Calculated properties

[r²SCAN+rVV10] a free-standing (111) film of 2 cation layers cut from polar orthorhombic (Pca21) HfO2, polar axis c, with 1 × (F⁻ added on the positive face and O replaced by F on the negative face) per 45 Å² cell (remark: not checked against measurements): average bond length of 4-fold coordinated O at the positive polar surface = 2.17 Å, average Bader charge of O_4c on the P+ surface = -1.34 e
[r²SCAN+rVV10] substrate-free film of 9 cation planes cut parallel to (110) from a halite-type MgO crystal (Fm-3m), bare surfaces (remark: not checked against measurements): mean surface M–(μ_4-O) bond distance = 2.06 Å, Bader partial charge averaged over surface oxygen atoms bridging 4 cations = -1.64 e
[r²SCAN+rVV10] a free-standing (100) film of 6 cation layers cut from antipolar orthorhombic (Pbca) Hf0.5Zr0.5O2, indexed on a 10.0 × 5.2 × 5.1 Å cell, Hf and Zr in alternate planes, with 3 H2O taken up on each face per 27 Å² cell (remark: not checked against measurements; some molecules are loosely bound and turn easily; sensitive to the arrangement of H): avg. O bond length (O CN = 4, higher-E_vac side) = 2.17 Å, average net Bader charge of O with 4 cation neighbors at the face with the higher E_vac = -1.34 e, average bond length of OH bonded to 1 cation on the surface with the higher vacuum level = 2.02 Å, mean q_Bader of OH bound to 1 cation (face with higher E_vac) = -0.67 e, ⟨d(OH–cation)⟩ for OH shared by 2 cations (higher-vacuum-level surface) = 2.14 Å, mean q_Bader of OH bound to 2 cations (face with higher E_vac) = -0.68 e
[r²SCAN+rVV10] a free-standing (100) film of 6 cation layers cut from monoclinic (P21/c) ZrO2, with 4 H2O taken up on each face per 28 Å² cell (remark: not checked against measurements; some molecules are loosely bound and turn easily; sensitive to the arrangement of H): avg. O bond length (O CN = 4, higher-E_vac side) = 2.19 Å, average net Bader charge of O with 4 cation neighbors at the face with the higher E_vac = -1.36 e, average bond length of OH bonded to 1 cation on the surface with the higher vacuum level = 2.03 Å, mean q_Bader of OH bound to 1 cation (face with higher E_vac) = -0.66 e, ⟨d(OH–cation)⟩ for OH shared by 2 cations (higher-vacuum-level surface) = 2.14 Å, mean q_Bader of OH bound to 2 cations (face with higher E_vac) = -0.67 e